Simulation summary

amorphous Ga-Zn-O with Ga:Zn = 2:1, O atom (bonded to 2 Ga and 1 Zn; 3.06 Å from the defect) at an O vacancy with one H 3.5 Å away (charge -1; as H on metal; the missing O was bonded to 2 Ga and 1 Zn; the metals nearest to the vacant site are Ga at 1.3 Å, Ga at 1.8 Å, Zn at 2.1 Å, Ga at 3.2 Å and Ga at 3.5 Å) / HSE06 on r2SCAN geometries (remark: such values missed their lab check; a learned potential made the glass; metals trap two of the electrons) / quadrupole coupling C_Q of ¹⁷O 5.64 MHz
wurtzite AlN in P6<sub>3</sub>mc, No. 186, B at the Al position complexed with C at the N position, charge 0, C1 but nearly Cs symmetry / RPBE at r2SCAN's lattice / bond length B-C (at the defect) 1.645 Å
amorphous InGaZnO_x (In/Ga/Zn molar ratio 5/1/6), O atom (bonded to 1 In and 3 Zn at 1.90 to 2.38 Å), defect-free, quenched sample 7 / HSE06 on r2SCAN geometries (remark: such values missed their lab check; a learned potential made the glass) / quadrupole coupling C_Q of ¹⁷O -2.73 MHz
gaseous SiHCl2, name: dichlorosilyl radical / binary-encounter-Bethe (BEB) theory on G0W0 levels//ωB97X-D3(BJ) (remark: not checked against measurements) / electron energy at the peak of the ionization cross section 65 eV
hexagonal Al<sub>3</sub>Ir in P6<sub>3</sub>/mmc, No. 194, free-standing (11-20) nanofilm (thickness 1.07 nm), 5 atomic layers, 300 K, current along [0001] / RPBE on rescaled r2SCAN geometries (remark: not checked against measurements) / ballistic conductance per width 3.45 G₀/nm / ballistic conductance per cross-sectional area 0.247 ×10¹⁵ S/m² / ratio to the bulk's ballistic conductance per area 0.656 / ratio to the bulk's conductivity (at the same constant relaxation time) 0.503
trigonal V<sub>2</sub>N in P-31m, No. 162, carbon trapped by the nitrogen vacancy, the lowest of the inequivalent N sites, C next to 6 V, including the vacancy's formation, C taken from CH4 with release of H2, removed N referred to the pure element / RPBE on rescaled r2SCAN geometries (remark: not checked against measurements) / solution energy (without zero-point energy) 2.27 eV / solution energy (with zero-point energy from r2SCAN) 1.75 eV
Ge(100)-(2×1), with one H on each dimer atom, etch step (*Ge)2(*GeH)Ge(OCH3) + H2O(g) → (*Ge)2Ge(OCH3)(OH) + *GeH2 (H2O breaking the Ge-Ge dimer bond), 1.28 nm² cell / r2SCAN+rVV10 (remark: this method missed its lab check on barriers) / activation barrier (from the adsorbed state) 1.28 eV / transition-state energy (relative to the separated reactants) 0.84 eV / reverse barrier 1.02 eV
hexacoordinate site on the (100) face of ScF<sub>3</sub>, reaction Sc* + 3 F* + SiBr4(g) → Sc vacancy + ScF2Br(g) + SiFBr3(g) at a top Sc atom (originally bonded to 6 F), 1.62 nm² cell / HSE06-D3(BJ)//r2SCAN+rVV10 (remark: r2SCAN+rVV10 missed its lab check on which materials etch; includes a rearrangement of the surface; the vacancy's form may be peculiar to r2SCAN+rVV10) / overall reaction energy per atom removed 4.67 eV
amorphous In-Ga oxide (In:Ga = 1:1), Ga atom (bonded to 4 O; 3.81 Å from the defect) at an O vacancy holding one H (charge -1; as H on metal; the missing O was bonded to 1 In and 2 Ga; nearest metals Ga at 1.7 Å, In at 2.0 Å, Ga at 3.0 Å, Ga at 3.5 Å and Ga at 3.5 Å) / HSE06 on r2SCAN geometries (remark: such values missed their lab check; a learned potential made the glass; it may ionize in a larger cell; metals trap two of the electrons, and in HSE06 such forms are almost never as stable as charge +1; includes a lasting rearrangement of the glass) / quadrupole coupling C_Q of ⁷¹Ga -23.5 MHz
cubic AuAl<sub>2</sub> in Fm-3m, No. 225, He at an interstitial site, under 1 bar of He, if no compound forms / RPBE on rescaled r2SCAN geometries (remark: not checked against measurements) / log10 of the solubility in He atoms per host atom (100 °C) -22.6 / log10 of the solubility in He atoms per host atom (400 °C) -15.5 / log10 of the solubility in He atoms per host atom (800 °C) -12.2
IrO2 in P42/mnm, Cl migration by the interstitial mechanism, at rest Cl takes a site of O and pushes that atom out / r²SCAN (remark: not checked against measurements; an unconverged hop may be higher; a lower path may have been missed; reaching this path from the most stable site may cost more) / migration barrier for diffusion along [001] (without zero-point energy) 0.67 eV / migration barrier for diffusion along [001] (with zero-point energy) 0.64 eV
zircon (ZrSiO<sub>4</sub>), Al at the Si position complexed with H at an interstitial site, charge 0, C1 symmetry, local vibrational mode: the 2nd highest of 4, a bend or wag of H across its bond to O / RPBE at r2SCAN's lattice (remark: may lie within the host's longitudinal optical band) / harmonic wavenumber 1129 cm-1
beta-Si<sub>3</sub>N<sub>4</sub>, Nb at the Si position, charge -1, spin 1, about Cs symmetry, nucleus: N with 2 Si at 1.66 to 1.67 Å and 1 Nb at 2.02 Å, 2.02 Å from the atom with the most spin, mean of 2 alike / r2SCAN on HSE06 geometries (remark: in a test radical the isotropic part was over 25% off the all-electron value) / isotropic ¹⁴N hyperfine coupling a -0.08 MHz / axial ¹⁴N hyperfine coupling b (A∥ = a + 2b) 1.23 MHz
bare (111)-oriented platinum surface, surface Pt atom (bonded to 9 Pt, and to C of the adsorbate; 0.2 Å above the adsorbate-free surface's top heavy atom; one of 2 alike) beside reacted InMe3 (split into CH3In (on Pt) and 2 × CH3 (on Pt)), coverage 0.94 per nm² / PBEsol ΔSCF on r2SCAN+rVV10 geometries (remark: its lab check passed, but had no case like this; other products may be lower) / core-level Pt 4f7/2 binding energy (from the Fermi level, calibrated to one measured line) 71.41 eV / core-level Pt 4f7/2 binding-energy shift (relative to the substrate's own line) 0.35 eV
substitutional N at the O site in a-InGaZnO with In:Ga:Zn = 1:1:2, mean over 3 sites with 2 In + 2 Zn around the replaced O / HSE06 (remark: a learned potential made the glass; not checked against measurements, and a related check on crystals missed) / reaction energy of filling the O vacancy (negative if favourable) (from ½N2, charge +2 when empty and -1 when filled, Fermi level at the conduction band minimum) -0.37 eV
antiferroelectric PbZrO<sub>3</sub>, Co at the Zr position, with the pure elements as reservoirs / rev-vdW-DF2 with HSE06 band edges (remark: not checked against measurements) / formation energy with Fermi level in mid gap 8.12 eV / most stable charge with Fermi level in mid gap -2 e
hexagonal NbB<sub>2</sub> in P6/mmm, No. 191, Y at the Nb position / optB86b-vdW on r2SCAN geometries (remark: not checked against measurements) / solution energy (against bulk Y and bulk Nb) 0.07 eV
(101)-oriented α-cristobalite SiO<sub>2</sub> with a single-silanol surface concentration of 4.9 × 10¹⁴ cm⁻², C atom (bonded to H, 2 C and Sc; C-C 1.42 to 1.43 Å, C-Sc 2.44 Å) of intact adsorbed Sc(MeCp)3, coverage 0.61 per nm² / PBEsol ΔSCF on r2SCAN+rVV10 geometries (remark: its lab check passed, but had no case like this; partly dissociated, with a bond stretched by over 18%) / core-level C 1s binding energy (from the vacuum level of the adsorbate-free surface, calibrated to one measured line) 288.44 eV
beta-Ga<sub>2</sub>O<sub>3</sub>, Se at the O position, threefold (two octahedral Ga neighbors) O site, charge +2, Se relaxed off the site / r²SCAN / distance from Se to Ga (the 3rd nearest Ga among the neighbors of Se and of its starting site) 2.70 Å / stretching force constant between Se and Ga (the 3rd nearest Ga among the neighbors of Se and of its starting site) 2.2 eV/Å²
alpha-Al<sub>2</sub>O<sub>3</sub> in R-3c, No. 167, C at the Al position complexed with H at an interstitial site, in its lowest form at each charge / HSE06 (remark: depends on the cell's size; not checked against measurements) / lowest principal value of the elastic dipole (positive if it expands the crystal) (charge +2, Fermi level at the valence band top) -2.1 eV / middle principal value of the elastic dipole (positive if it expands the crystal) (charge +2, Fermi level at the valence band top) 1.2 eV / highest principal value of the elastic dipole (positive if it expands the crystal) (charge +2, Fermi level at the valence band top) 34.1 eV
surface reaction Ta(CH<sub>3</sub>O)<sub>4</sub>(NH<sub>3</sub>)(a) → Ta(CH<sub>3</sub>O)<sub>4</sub>(NH<sub>2</sub>)(a) + H(a) on the N termination of ε-TaN(10-11) / rev-vdW-DF2 (remark: this method missed its lab check) / activation barrier from the adsorbed reactant 0.98 eV
the reaction N2H4* → NH2NH* + H* on Mo(110) precovered with 2.9 (CH3)3CN per nm², 1.75 nm² cell / optB88-vdW//rev-vdW-DF2 (remark: not checked against measurements) / reaction energy (each species adsorbed separately) -1.49 eV
w-Al<sub>0.67</sub>Sc<sub>0.33</sub>N(0001) capacitor (Mo(110) electrodes, shorted, V = 0), 8 cation planes thick, ordered alloy with zigzag chains of the rarer cation, bcc Mo strained to fit the film, abrupt single-domain model, with Pt in place of the metal of the electrode's first plane at its top interface, polarized away from the top interface / r2SCAN+rVV10 (remark: not checked against measurements; an electrode reconstructed) / out-of-plane electric field in the film (negative if it opposes the polarization) -3.2 MV/cm
polar orthorhombic (Pca21) Hf<sub>0.5</sub>Zr<sub>0.5</sub>O<sub>2</sub> with Zn on 3.12% of the cation sites and compensating vacancies on 1.56% of the O sites, clamped to the polar phase's (001) plane at -2% biaxial strain, in its own lowest orientation, one quasi-random Zr16Hf15ZnO63 cell / HSE06 on r2SCAN+rVV10 geometries (remark: not checked against measurements) / calculated band gap (counting any defect levels) 5.17 eV